Calculated properties

Compound & Symmetry & System & Functional & Remark & Result \\
\hline
Ir2 Pb1 Sn1 & Amm2 & - & BEEF-vdW & - & density of states within about 0.4 eV of the Fermi energy 0.515 states/eV per atom; mixing enthalpy with respect to P63/mmc IrSn and P63/mmc IrPb 6.304 meV atom⁻¹ \\
Al2 Ti1 & I4$_{1}$/amd & tantalum-for-titanium substitution, on 1 of 8 sublattice sites & DFT (LDA) & doubtful: it includes the strain energy of another functional's geometry & substitution energy 0.56 eV \\
Ta5 Ti1 W6 & Immm & - & MACE-MPA-0 (machine-learned potential) & - & lowest zone-center optical phonon frequency (negative if imaginary) 109.7 cm-1 \\
MnFe2Ni & P-6m2 & - & MEAM (force field) & - & B$_{0}$ 167 GPa \\
(010) beta-silver gallium oxide surface & - & thickness t = 3.5 Å & r²SCAN+rVV10+SOC & - & E$_{vac}$ − E$_{VBM}$ 6.23 eV \\
B2 C1 Y1 & Pbam & - & DFT (PBEsol) & - & volume 10.5 Å3/atom \\
lutetium oxybromide (LuOBr) & R$\bar{3}$m & - & r²SCAN+D3(BJ) & - & average electron effective mass 1.31 m_0 \\
Cl1 Hg1 Te1 & - & 2D slab & SG4 & - & E$_{vac}$ − E$_{VBM}$ 5.26 eV \\
ZrCu4Al8 & C2/m & Ga substituting for Al (12-fold site), 1 in 16 & r²SCAN+D3(BJ) & - & density of states within about 0.4 eV of the Fermi energy 0.312 states/eV per atom \\
Ga4BP4Sb & - & (11-20) film, about 8 Å thick (on the ordered crystal's own axes), with As for the outermost P & DFT (r2SCAN) & - & electron affinity (EA) 4.26 eV \\
GdTaO4 & P2/c & Ti substituting for Ta, 1 in 4 & DFT (PBEsol) & - & substitution energy 2.16 eV \\
Ba2Pt8As & Cm & neutral Pt vacancy (next to 1 As and 7 Pt), 33-atom cell, from the pure elements & hybrid DFT (HSE06) & doubtful: it includes the strain energy of another functional's geometry & formation enthalpy 1.93 eV \\
ZnVF5 & C2/c & - & optB88-vdW & - & theoretical largest eigenvalue gap in the neighborhood of the Fermi level 3.478 eV; theoretical E$_{LUMO}$ − E$_{HOMO}$ 0.199 eV \\
Y2Fe3Al & P63/mmc & - & MACE-MPA-0 (machine-learned potential) & - & Voigt–Reuss–Hill shear modulus 42.83 GPa; Hill-averaged Young's modulus 110.2 GPa; elastic constant C$_{11}$ 160.2 GPa; elastic constant C$_{12}$ 60.07 GPa; elastic constant C$_{13}$ 50.20 GPa; elastic constant C$_{33}$ 137.5 GPa \\
Mg2Au4CuSn & R-3m & neutral Mg-on-Sn antisite, 32-atom cell & hybrid DFT (HSE06) & - & density of states within about 0.4 eV of the Fermi energy 0.235 states/eV per atom \\
Tl4ZrSe4 & C2/m & - & r²SCAN+rVV10 & doubtful & average electron effective mass 0.60 m_0 \\